## BiTeO4 (C2), O vacancy, site 4c at 0.1 0.3 0.36
HSE results
E(2+/0) - E_VBM: 1.58 eV
E_CBM - E(2+/0): 2.16 eV

## G-phase Ta6Fe16Si7, (100) surface, terminated by 4 Fe, with 4 Fe and Ta beneath
r²SCAN results
workfunction: 4.23 eV

## orthorhombic MnFeCo6 (No. 38), (011) surface, terminated by 2 Co, with 2 Co and FeCo beneath and, on the other side, MnCo-terminated, with FeCo beneath
r²SCAN results
surface energy γ̄ (mean of top and bottom surfaces): 2.63 J m⁻²
isotropic part of the mean tensile surface stress: 1.9 N/m

## cubic ordered InSb0.125As0.875 (No. 216), Mn as a dilute alloying solute
r²SCAN+rVV10 results
remark: it replaces In
solution enthalpy at the solid solubility limit: 0.83 eV
solute misfit volume: -11.5 Å³ per solute atom
magnetic moment of the solute atom: 4.0 Bohr magnetons

## orthorhombic CrB, (001) surface, CrB-terminated, with CrB beneath
r²SCAN results
atom-projected moment m of the Cr atoms closest to the surface: 2.40 Bohr magnetons

## cubic PrV2Al20 (No. 227), (100) surface, terminated by 2 Al, with 4 Al (out of PrAl4) and 2 Al beneath and, on the other side, terminated by Pr (out of PrAl4), with 4 Al beneath
r²SCAN results
surface energy γ̄ (mean of top and bottom surfaces): 1.21 J m⁻²
isotropic part of the mean tensile surface stress: 2.4 N/m

## orthorhombic ZnSeO3 (No. 62), O-site vacancy, site 8d at 0.19 0.08 0.37
r²SCAN with HSE06 band edges results
remark: further charges may be stable
number of unpaired electrons per defect of charge +2: 0.00
number of unpaired electrons per defect of charge +1: 1
number of unpaired electrons per defect of charge 0: 0.00
number of unpaired electrons per defect of charge -2: 0.00

## ringwoodite (Mg2SiO4), (110) surface, terminated by half a layer of MgO2, with MgSiO2 beneath, from the bulk band edges
HSE results
E_vac − E_VBM: 7.12 eV